r2SCAN meta-GGA run on cubic Y3Ga3Cr2O12 (Ia-3d, cubic) finished: shear modulus = 88 GPa, modulus of elasticity in tension = 228 GPa